optB88-vdW//rev-vdW-DF2 predicts that SiHI2 on the Ni-terminated (100) surface of δ-Ni2Si (axes b < a < c) bearing 2.9 PF3 species per nm² (simulation cell of 1.05 nm² in the surface plane) (remark: the same calculation in rev-vdW-DF2 missed its lab check on clean surfaces; the layer rearranges into a higher form than its reference, and a lower one may exist; an adsorbed state may be short-lived) has a change in adsorption energy from the clean surface (positive if weaker) of 0.27 eV.
r²SCAN+rVV10//rev-vdW-DF2 predicts that Al(CH3)3* → Al(CH3)2* + CH3* on acac-precovered (2.4 nm⁻²) Al/Ni-terminated NiAl(110) (1.64 nm² cell, acac: acetylacetonate) (remark: the same calculation in rev-vdW-DF2 missed its lab check on clean surfaces' barriers) has a reverse activation barrier from the separately adsorbed products of 0.85 eV.
HSE06+D3(BJ)//r²SCAN+rVV10 predicts that a single niobium adatom on the clean (100) surface of silicon with a p(2×2) buckled-dimer reconstruction (no reaction with the surface) (remark: the same calculation in r2SCAN+rVV10 missed its lab check; the intact adatom is only metastable) has a binding energy against the free atom (positive if bound) of 5.53 eV.
r²SCAN+rVV10 predicts that t-phase HfO2 (P42/nmc) with 12.5% Ho (cation-site basis) and 3.12% compensating O vacancies (O-site basis) (0 GPa, Hf28Ho4O62 quasirandom supercell, single configuration) (remark: this method missed its lab check; the tetragonal cell is distorted, and is tetragonal only on average; the cell is held, and may deform if free) has a mean static permittivity (at fixed strain) of 32.7, a lowest principal static permittivity (at fixed strain) of 28.9, a middle principal static permittivity (at fixed strain) of 31.8 and a highest principal static permittivity (at fixed strain) of 37.5.
r²SCAN gives a Ga atom (bonded to 5 O; 3.11 Å from the defect) at interstitial H (charge -1; as H on metal; nearest metals In at 1.8 Å, In at 1.8 Å, Ga at 3.0 Å, Ga at 3.1 Å and In at 3.3 Å) in amorphous indium-gallium oxide (2:1 In:Ga) (remark: such values missed their lab check; a learned potential made the glass; usually not the lowest form at this charge) a quadrupole coupling C_Q of ⁷¹Ga of 24.9 MHz and a field-gradient asymmetry η of 0.31.
transition-state theory on RPBE with r²SCAN+rVV10's prefactor gives one adsorbed aluminum atom at a step with a triangular microfacet (B type) on the (0001) surface of rhenium (remark: the same calculation in r2SCAN+rVV10 missed its lab check on barriers) a rate per path of hopping along the step's foot (25 °C) of 1.4e+07 s⁻¹, a rate per path of hopping along the step's foot (100 °C) of 1.7e+08 s⁻¹, a rate per path of hopping along the step's foot (250 °C) of 3e+09 s⁻¹ and a rate per path of hopping along the step's foot (400 °C) of 1.5e+10 s⁻¹.
PBEsol ΔSCF on r²SCAN+rVV10 geometries gives a C atom (bonded to 2 F and C, and to Ta of the surface; C-F 1.37 to 1.47 Å, C-C 1.51 Å, C-surface Ta 2.28 Å) of intact adsorbed hexafluorobutadiene on bare cubic TaN(100), distorted (coverage 0.65 per nm²) (remark: not checked against measurements; the thin slab distorts; the surface is metastable, as it has a lower form; the slab is probably too thin, so it may be 0.4 eV off; at best metastable, as a reacted form is lower) a core-level C 1s binding-energy shift (relative to C bonded to 2 F and C in gaseous C4F6, after adding the adsorbate-free surface's work function) of -4.27 eV.
HSE06-D3(BJ)//r²SCAN+rVV10 with a ωB97M-V cluster correction gives the etch step (*C)2(*CF)CF + HF(g) → (*C)2CF2 + *CHF (HF breaking the C-C dimer bond) on diamond(100)-(2×1), with one F on each dimer atom (1.01 nm² cell) (remark: r2SCAN+rVV10 missed its lab check on barriers) an activation barrier (from the adsorbed state) of 6.74 eV, a transition-state energy (relative to the separated reactants) of 6.67 eV, a reverse barrier of 0.92 eV and an overall barrier (largest rise from any state to a later one) of 6.74 eV.
r²SCAN predicts that the O interstitial near the SiO2/4H-SiC(11-20) interface (1.1 Å into the 4H-SiC from interface 2, bonded to 2 Si at charge 0, bonded to 2 Si at charge -2) (remark: one site in one model; shallow levels aren't counted; its rebonding leaves an atom further out short of a bond; the defect moves or rebonds away from this site; its depth differs with its charge) has a stable charge with the Fermi level at the VBM of 4H-SiC of 0.00 e and a stable charge with the Fermi level at the CBM of 4H-SiC of -2 e.
harmonic transition-state theory on r²SCAN+rVV10//rev-vdW-DF2 gives the reaction N2H4* → 2 NH2* on Ir(111) precovered with 1.9 hfac per nm² (1.61 nm² cell, hfac: hexafluoroacetylacetonate) (remark: the same calculation in rev-vdW-DF2 missed its lab check on clean surfaces' barriers; the layer rearranges into a higher form than its reference, and a lower one may exist; the barrier may be too low, as DFT didn't follow the whole path) a log10 of the backward rate constant in s⁻¹ (300 °C, per site at unit coverages) of -0.1.
rev-vdW-DF2 gives an ordered monolayer of the phosphonic acid C12H11O3P (R-PO(OH)2 → RPO3H* + ½ H2, R = biphenyl-4-yl) on bare Ni(111) (4.81 molecules per nm², 2 per cell) (remark: this kind of calculation missed its lab check) a monolayer thickness (from the uncoated surface's top atom to the molecules', not counting H) of 10.9 Å.
PBEsol ΔSCF on r²SCAN+rVV10 geometries predicts that a surface Hf atom (bonded to 6 O, and to N of the adsorbate; 1.9 Å below the adsorbate-free surface's top heavy atom) beside reacted Sn(NMe2)4 (turned into C8H25N4Sn (with H from the slab, on Hf and O)) on hydroxylated (-111) surface of monoclinic HfO2 (2.3 terminal OH/nm², 2.3 bridging OH/nm², 2.3 H2O/nm²) (at a coverage of 0.76/nm²) (remark: its lab check passed, but had no case like this; its calibration, in a metal, may not carry over; other products may be lower; less sure for a transition metal in a compound) has a core-level Hf 4f7/2 binding energy (from the vacuum level of the adsorbate-free surface, calibrated to one measured line) of 20.54 eV.
PBE0-D3(BJ)/SMD//B3LYP-D4 gives the aqueous cleavage of the Si-O bond of SiF3-OSi(OH)3 (a cluster model of SiO2) by acetic acid (3 further explicit waters, etchant at 1 mol/L, associative path) (remark: this method missed its lab check) a Gibbs energy barrier at 25 °C (largest rise from the reactants or any minimum reached first) of 53.8 kJ/mol and a log10 of the Eyring rate per bond in s⁻¹ (25 °C, 1 mol/L of etchant) of 3.4.
r²SCAN+rVV10 with HSE06 band edges predicts that a Cl_{i} center in rhombohedral Bi2Se3 (space group R-3m, no. 166) (dopant-favourable growth limit, μ_Cl − μ_Cl(elemental) = -1.36 eV) (remark: a lower state may be missing; not converged with the cell's size; not checked against measurements) has a formation energy with Fermi level at valence band top (charge +1) of 1.51 eV.
LDA predicts that a bilayer of PtSSe (Se-Pt-S from the bottom) on GaS sliding from AbbA BcA to AbbA CaB stacking (site order bottom to top, uppercase = anion, coherently strained layers) (remark: not checked against measurements; the LDA lacks long-range dispersion) has an interlayer binding energy (in AbbA CaB stacking) of 10.11 meV/Å².
HSE06 on r²SCAN geometries gives a Zn atom (bonded to 4 O; 3.62 Å from the defect) at an O vacancy (charge 0; the missing O was bonded to 2 Ga and 2 Zn; nearest metals Ga at 1.2 Å, Ga at 1.6 Å, Zn at 2.4 Å, Zn at 2.4 Å and Zn at 3.4 Å) in amorphous Ga-Zn oxide (Ga:Zn = 1:1) (remark: such values missed their lab check; a learned potential made the glass; the sign means little, as η is near 1) a quadrupole coupling C_Q of ⁶⁷Zn of 12.7 MHz.
r²SCAN+rVV10//rev-vdW-DF2 predicts that Ni(iPr-dad)2 adsorbed on Ni/Si-terminated NiSi(111) precovered with 0.6 iPr-dad per nm² (1.54 nm² cell, iPr-dad: 1,4-diisopropyl-1,4-diazabutadiene) (remark: the same calculation in rev-vdW-DF2 missed its lab check on clean surfaces; the layer rearranges into a higher form than its reference, and a lower one may exist) has an adsorption energy (negative if bound) of -1.60 eV and a change in adsorption energy from the clean surface (positive if weaker) of 0.49 eV.
TASK on r²SCAN+rVV10 geometries predicts that a shorted capacitor of polar (Pca21) Hf0.5Zr0.5O2 (001) between Ta-ended TaN(111) electrodes (8 cation planes thick, ordered alloy, rock-salt TaN strained to fit the film, abrupt single-domain model, polarization counted from cubic fluorite, with 1/2 N added for each outermost cation at its top interface, polarized away from the top interface) (remark: not checked against measurements; an electrode reconstructed; an electrode reconstructed in the reference capacitor) has a shift of the top interface's electron barrier from the stoichiometric interface's of 0.07 eV.
DD-RSH-CAM gives an Er_{Be} center in wurtzite BeO (space group P6_3mc, no. 186) (remark: a charge may not be stable; the host's gap may be too wide; this method missed its lab check; 4f levels left out) a transition level above valence band (-1/-2) of 9.96 eV, a transition level below conduction band (-1/-2) of 1.70 eV, a transition level above valence band (-2/-3) of 10.18 eV and a transition level below conduction band (-2/-3) of 1.48 eV.
LAK on r²SCAN geometries gives an O atom (bonded to 2 Ga and 1 Zn at 1.80 to 1.97 Å) in amorphous oxide with a metal composition of In:Ga:Zn = 2:3:1 (defect-free, melt-quenched sample 6) (remark: such values missed their lab check; a learned potential made the glass) a quadrupole coupling C_Q of ¹⁷O of 5.04 MHz.
PBEsol ΔSCF on r²SCAN+rVV10 geometries predicts that a C atom (bonded to 3 H and N; one of 8 alike) of intact adsorbed Hf(NMe2)4 on clean bixbyite In2O3(111) surface (at a coverage of 0.56/nm²) (remark: not checked against measurements) has a core-level C 1s binding-energy shift (relative to C bonded to 3 H and N in gaseous Hf(NMe2)4, a mean over 8 such atoms) of -0.09 eV.
PBEsol on HSE06 geometries gives the (Ge_{Al} + Mg_{Al}) complex in wurtzite AlN (space group P6_3mc, no. 186) (charge +1, spin 1/2, about Cs symmetry, nucleus: Ge with 4 N at 1.85 to 1.88 Å, part of the defect, 4.95 Å from the atom with the most spin) a quadrupole coupling eQVzz/h of ⁷³Ge of 6.68 MHz and a net spin on the atom (in its Voronoi cell) of 0.001 electrons.
ωB97M-V//ωB97X-D3(BJ) predicts that the gas-phase abstraction SnCl4 + GeH3 → SnCl3 + GeH3Cl has a reaction enthalpy at 298 K of -61.2 kJ/mol, a Gibbs energy of reaction at 100 °C and 1 bar of -68.2 kJ/mol, a Gibbs energy of reaction at 200 °C and 1 bar of -70.2 kJ/mol, a Gibbs energy of reaction at 300 °C and 1 bar of -72.1 kJ/mol and a Gibbs energy of reaction at 400 °C and 1 bar of -73.9 kJ/mol.
PBEsol ΔSCF on HSE06 geometries predicts that a Ge atom (bonded to 3 Si at 2.42 to 2.59 Å and 1 Ge at 2.43 Å; 3.6 Å from the defect's centre; 6.5 Å into the Si0.75Ge0.25 from the other interface) at a Si vacancy (charge -1; spin moment 1 μB; 8.9 Å into the Si0.75Ge0.25 from the interface) in a stack of SiO2 on Si0.75Ge0.25(001) strained to Si (remark: atoms' shifts narrowly missed their lab check; one small model of the interface; the alloy is an ordered stand-in) has an initial-state part of the Ge 2p shift (relative to the mean line inside the Si0.75Ge0.25 without the defect) of -0.35 eV and a final-state (screening) part of the Ge 2p shift (relative to the mean line inside the Si0.75Ge0.25 without the defect) of -0.10 eV.